Computed values

At the r2SCAN+rVV10 level, the (0 1 3) face of CrTeBr [Pmmn] shows a WF of 5.74 eV.
At the r2SCAN level, the (3 1 1) face of cubic Laves phase YCo$_2$ [Fd-3m] shows a WF of 3.32 eV.
According to r2SCAN, the (2 1 1) face of NaCl-type yttrium monocarbide has a WF of 3.14 eV.
According to r2SCAN, the (110) surface of HfIr3 [Pm-3m] has a WF of 4.48 eV.
According to r2SCAN, the (3 3 2) face of intermetallic Th$_2$In [I4/mcm] has a WF of 3.53 eV.
At the r2SCAN+rVV10 level, the (3 3 2) face of Hf$_4$AlSi (hafnium aluminum silicide) [I422] shows a WF of 4.20 eV.
At the r2SCAN level, the (1 -2 0) face of intermetallic Mn$_4$Al$_{11}$ [P-1] shows a WF of 4.22 eV.
According to r2SCAN+rVV10, the (1 0 -1) face of Nd$_2$Er$_3$Te$_6$ (neodymium erbium telluride) [C2/m] has a WF of 3.31 eV.
According to r2SCAN, the (10-1) surface of Sc3SbSe2 [C2/c] has a WF of 3.39 eV.
According to r2SCAN, the (111) surface of Zn [Fm-3m] has a WF of 4.32 eV. As measured, Zn (P63/mmc) has a work function of 4.2 eV (photoelectric emission).
At the r2SCAN level, the (1 0 1) face of Ta$_4$GeB [P4/mcc] shows a WF of 3.73 eV.
According to r2SCAN, the (110) surface of Pd6Ag2S [Fm-3m] has a WF of 4.71 eV.